Task: estimate the r²SCAN result for copper dialuminide in I4/mcm (C16-type, sheared along [1-11] on the (110) plane, remaining stresses relaxed to zero).
Answer: E_strain at shear strain γ = 1.4% 0.5 meV atom⁻¹, E_strain at shear strain γ = 3.5% 2.8 meV atom⁻¹, E_strain at shear strain γ = 7% 10.6 meV atom⁻¹, E_strain at shear strain γ = 10.5% 22.1 meV atom⁻¹, E_strain at shear strain γ = 14% 37.6 meV atom⁻¹ and E_strain at shear strain γ = 17.5% 57.3 meV atom⁻¹

Q: What does r2SCAN ΔSCF on r2SCAN+rVV10 geometries give for a C atom (bonded to 3 H and C) of intact adsorbed EtOH on fluorinated anatase TiO2(101) slab with F densities of 5.2 nm⁻² (terminal) and 5.2 nm⁻² (bridging) (θ = 0.86 nm⁻²) (remark: its lab check passed, but had no case like this)?
A: The C 1s core-level binding energy (CLBE, from the surface's pre-adsorption vacuum level, aligned to one measured peak) is 291.23 eV.

Task: estimate the r2SCAN + T-matrix and Boltzmann transport result for a C(Al) center in α-aluminium oxide (direction-averaged, q = -1, n_def = 1e20 cm⁻³, carrier-phonon scattering not included) (remark: this method missed its lab check on dopants that give free carriers).
Answer: lattice thermal conductivity at room temperature with defect scattering from the mass difference only 38.6 W/m-K

Q: What does PW6B95-D3(BJ)//ωB97X-D3(BJ) give for the gas-phase oxidative addition Ir(MeCp) + H2S → IrH(MeCp)(SH) (remark: the same calculation in ωB97M-V missed its lab check on activation energies; strong spin-orbit coupling is left out)?
A: The 298 K activation enthalpy for the triplet channel measured from the separated-reactant asymptote is -141.2 kJ mol⁻¹.

Q: What does rev-vdW-DF2 give for substitutional Ir at a lattice site 2.3 Å below the stepped Ru(10-15) surface?
A: The Ir height above the topmost atoms of the clean surface is -2.30 Å, the off-site displacement of Ir is 0.01 Å, the distance between Ir and the closest Ru atom is 2.57 Å, the atoms-in-molecules (AIM) charge of iridium is -0.29 e and the maximal displacement magnitude among host atoms is 0.03 Å.

Q: What does ωB97M-V/C-PCM//B3LYP-D4 give for Si(OH)F2–OSiH3 + H2O (aqueous Si–O cleavage, SiO2 cluster model) (associative reaction in pure water with 4 more waters included explicitly) (remark: this method missed its lab check)?
A: The ΔG of the reactant complex vs. separated reactants (25 °C) is 22.3 kJ mol⁻¹, the ΔG‡(TS1) vs. separated reactants (Si–O formation, 25 °C) is 35.9 kJ mol⁻¹, the G_rel of the 1st intermediate (adduct, T = 25 °C, referenced to separated reactants) is 26.6 kJ mol⁻¹, the G(TS2) − G(separated reactants) for H transfer at 25 °C is 40.7 kJ mol⁻¹, the Gibbs free energy change from the separated reactants to the second intermediate, an adduct, at 25 °C is 32.8 kJ mol⁻¹ and the free energy of the H-transfer transition state TS3 relative to the isolated reactants at 25 °C is 55.0 kJ mol⁻¹.

Task: estimate the LAK on r2SCAN geometries result for a Zn atom (bonded to 3 O; to 4 O without the defect; 1.85 Å from the defect) at an O vacancy (charge 0; the missing O was bonded to 1 In and 3 Zn; nearest metals In at 1.7 Å, Zn at 1.8 Å, Zn at 2.1 Å, Zn at 2.5 Å and In at 3.3 Å) in a-InZnO (In:Zn = 1:3) (remark: such values missed their lab check; a learned potential made the glass; it may ionize in a larger cell).
Answer: C_Q (e²qQ/h) of ⁶⁷Zn 16.8 MHz

Task: estimate the PW6B95-D3(BJ)//ωB97X-D3(BJ) result for the gas-phase abstraction Ru(CH2CHCHCH2)(PhEt) + O → Ru(cyclo[C(CH2CH2)CHCHCHCHCH])(CH2CHCHCH2) + OH (PhEt: ethylbenzene) (remark: the same calculation in ωB97M-V missed its lab check on transition metals' reaction enthalpies).
Answer: enthalpy change of the reaction at 298 K -7.6 kJ mol⁻¹

Task: estimate the RPBE result for a single W adatom on Cu(1 ML, pseudomorphic)/Ir(111) (remark: the same calculation in r2SCAN+rVV10 missed its lab check on metal adatoms; the adatom is metastable, as it's lower once it enters or rearranges the surface; it's partly embedded in the top layer; the added element's arrangement is assumed).
Answer: adatom adsorption energy, E_ads = E(slab+atom) − E(slab) − E(atom) -4.368 eV

Q: What does LDA give for (Y, V) co-doped monoclinic ZrO2 (P21/c) with 6.25% Y and 6.25% V on the cation sites (fully relaxed, single Zr28Y2V2O64 SQS) (remark: not checked against measurements)?
A: The E − E_Pca2_1 is -29.1 meV per formula unit.

Task: estimate the ωB97X-D3(BJ) result for the gas-phase protolysis Co(acac)2 + CH3CH(CH3)OH → Co(CH3CH(CH3)O)(acac) + Hacac (Hacac: acetylacetone (enol), acac: acetylacetonate).
Answer: entropy of reaction at 298 K and 1 bar 32.3 J/(mol K) and vibrational zero-point term in ΔrH -0.6 kJ mol⁻¹

Task: estimate the r2SCAN+rVV10 result for a B atom (in BH2; bonded to 2 H, and to N and Ti of the surface) of the adsorbed product of the step BH3 → BH2* + H* on pristine TiN(100) (θ = 0.86 nm⁻²) (remark: the product may have lower forms).
Answer: smallest bond length d(B–H) 1.21 Å, longest B–H bond 1.24 Å, B–N bond length to the surface 1.45 Å, B–Ti bond length to the surface 2.50 Å and vertical distance above the highest heavy atom of the adsorbate-free surface 1.4 Å

Q: What does PBEsol on rescaled r2SCAN geometries give for an extra He atom in amorphous Ta36Si14N50 (mean over cells, without zero-point energy) (remark: not checked against measurements; a cell of the glass isn't fully settled; the settled glass's own saddles weren't calculated, which makes the barrier unsure; the glass itself settled at a site, which makes this unsure; a most stable site has a host atom moved to another place, and a lower one may have been missed; for H in metallic glasses such barriers are mostly above the measured ones; a learned potential made the glass)?
A: The diffusion energy barrier is 2.49 eV.

Q: What does PW6B95-D3(BJ)//ωB97X-D3(BJ) give for the gas-phase abstraction reaction of In(CH3)3 with CF3 to give In(CH2)(CH3)2 and CHF3 (remark: the same calculation in ωB97M-V missed its lab check on activation energies)?
A: The Δ‡H at 298 K (doublet PES, referenced to separated reactants) is 27.0 kJ mol⁻¹.

Task: estimate the PBE0-D3(BJ)//ωB97X-D3(BJ) result for the gas-phase proton-transfer reaction WCl5 + H2O2 → W(OOH)Cl4 + HCl (remark: the same calculation in ωB97M-V missed its lab check on activation energies; strong spin-orbit coupling is left out).
Answer: Δ‡H at 298 K (doublet PES, referenced to separated reactants) 3.6 kJ mol⁻¹

Q: What does HSE06 give for interstitial H near the interfaces of ZrO2 over SiO2 on Si(001) (4.9 Å into a-ZrO2 from interface 2 (first SiO2-ZrO2 interface), bonded to 1 O for q = +1, to 3 Zr for q = -1) (remark: one site in one model)?
A: The net magnetic moment (spin only) in charge state +1 is 0.00 Bohr magnetons, the distance from the H atom to its nearest bonded neighbor, O, in the +1 charge state is 0.979 Å and the IAO atomic charge of H for the defect in charge state +1 is 0.38 e.

Q: What does r²SCAN give for H-decorated S_Si near the interface of SiO2 on Si(001), interface model 3 (located in Si, interface 1 at a distance of 3.7 Å) (remark: one site in one model; one charge is only metastable; the same calculation in HSE06 missed its lab check)?
A: The +1/0 CTL with respect to the VBM of Si is 0.86 eV and the 0/-1 CTL with respect to the VBM of Si is 0.99 eV.

Q: What does rev-vdW-DF2 give for Sb4 supported on trimethylsilylated α-cristobalite SiO2(101) with OSiMe3 and OH surface densities of 2.4 and 2.4 nm⁻², respectively (lowest-energy structure found, unreacted with the surface) (remark: the same calculation in r2SCAN+rVV10 missed its lab check; may include a change of the surface itself; includes a change of depth between the clusters)?
A: The fragmentation energy into adsorbed clusters of 2 and 2 atoms is 2.87 eV.

Task: estimate the LAK on r2SCAN geometries result for an O atom (bonded to 2 Ga and 2 Zn; 3.45 Å from the defect) at interstitial H (charge +1; as a hydroxyl; nearest metals Ga at 2.4 Å, Zn at 2.5 Å, In at 2.6 Å, In at 2.8 Å and Zn at 3.4 Å) in amorphous In-Ga-Zn oxide (In:Ga:Zn = 1:4:1) (remark: such values missed their lab check; a learned potential made the glass; the sign means little, as η is near 1).
Answer: NQCC C_Q for ¹⁷O 4.16 MHz

Task: estimate the B2GP-PLYP-D3(BJ)//ωB97X-D3(BJ) result for gaseous Co(OAc)3 (name: tris(acetato)cobalt) (remark: not checked against measurements; spin-contaminated).
Answer: vertical ionization energy 9.20 eV and adiabatic ionization energy 8.83 eV

Q: What does ωB97X-D3(BJ) give for the transition state of the gas-phase protolysis SiH3N(CH3)2 + CH3C(O)OH → SiH2(N(CH3)2)(OC(CH3)(O)) + H2 (reaction path with spin multiplicity 1)?
A: The modulus of the imaginary frequency ω‡ is 738 cm⁻¹ and the overall charge on the first reactant's atoms by Hirshfeld (stockholder) partitioning is -0.11 e.

Q: What does HSE06 give for interstitial-type H defect near the boundary of non-crystalline ZrO2 on non-crystalline Al2O3 (distance to interface 2 = 0.3 Å, in a-Al2O3, CN(O) = 1 at q = +1, CN(Zr) = 2 at q = -1) (remark: one site in one model; a metastable level; the H stays a proton, with its electrons on the stack's own atoms; its depth differs with its charge; this method missed its lab check)?
A: The trap energy ET − EV for the +1/0 transition, with respect to the a-ZrO2 valence band is 4.81 eV, the depth of the (+1/0) defect level below the conduction band edge of amorphous ZrO2 is 0.26 eV, the trap energy ET − EV for the +1/0 transition, with respect to the a-Al2O3 valence band is 4.42 eV and the depth of the (+1/0) defect level below the conduction band edge of amorphous Al2O3 is 1.02 eV.

Task: estimate the result of a mean-field microkinetic model on rev-vdW-DF2 (worse than guessing on published processes) for NiAl-on-NiAl(100) thermal ALD (Al-terminated starting surface, Ni(CH2CHCH2)2 pulse then AlH(CH3)2 pulse) (doses: 10 Pa for 2 s then 100 Pa for 10 s, with 5 s purges) (remark: this model missed its lab check; growth from the precursor alone may be false; the model has no sink for the precursor's carbon, so any that stays limits growth; saturation is unsure, as dense layers rebuild the surface; by-products leave only because the model's crowding weakens their binding; the cycles deposit an excess of the co-reactant's metal, with solid Al4C3 favoured; the co-reactant alone keeps depositing its own metal; not yet steady).
Answer: net number of Al atoms deposited per unit area per cycle at 100 °C 29 atoms/nm² and net number of Ni atoms deposited per unit area per cycle at 100 °C 0.00 atoms/nm²

Q: What does r2SCAN-D4//rev-vdW-DF2 give for the SeOF2 crystal (molecular crystal, space group Pca21, 4 formula units per primitive cell) (remark: the same calculation in rev-vdW-DF2 missed its lab check on differences between like compounds; the crystal's bond lengths may be wrong, to judge by measurements)?
A: The E_sub (no ZPE or thermal corrections) is 71.8 kJ mol⁻¹, the solid-to-gas enthalpy change at 298 K is 67.1 kJ mol⁻¹ and the DFT-D4 dispersion term in the electronic sublimation energy is 18.5 kJ mol⁻¹.